DFT results

HSE06 predicts that ordered Cs14Hg0.5Zn3.5P7 (R3, rhombohedral) has a computed min. direct gap of 1.59 eV, a bandgap calculated with spin–orbit coupling (SOC) of 1.46 eV, a ρ_calc of 3.57 g/cm^3 and an energy relative to competing phases of 25 meV/atom.

r2SCAN predicts that NiSn3 (P63/m) has a V/N of 21.8 Å^3/atom.

r2SCAN+rVV10 gives Sr4Sb2Se (I-42d, tetragonal) a V/N of 33.5 Å^3/atom.

r2SCAN+rVV10 predicts that the (210) surface of LiSrSb (Pnma) has a γ_surf of 0.74 J/m2.

r2SCAN gives LaAgHf2N4 (P-3m1, trigonal) a net magnetic moment μ of 0.00 μB per atom.

r2SCAN gives ZnIn4Bi2 (I4/mmm, tetragonal) a formation enthalpy of 0.01 eV atom⁻¹.

r2SCAN gives Li3CaSi8 (P-3m1, trigonal) a rigidity modulus of 17 GPa and an elastic modulus (E) of 46 GPa.

r2SCAN gives Tl2PbBiIn3S8 (C2/m, monoclinic) a rigidity modulus of 25 GPa and an elastic modulus (E) of 64 GPa.